Computed values

With r2SCAN ΔSCF on r2SCAN+rVV10 geometries, we obtain for a surface Ti atom (bonded to 5 O, and to O of the adsorbate; 0.9 Å below the adsorbate-free surface's top heavy atom; one of 2 alike) beside intact adsorbed W(CO)6 on bare TiO2 anatase (101) surface (coverage 0.86 per nm²) (remark: its lab check passed, but had no case like this; less sure for a transition metal in a compound) an initial-state part of the Ti 2p3/2 shift (relative to the substrate's own line) of -0.32 eV.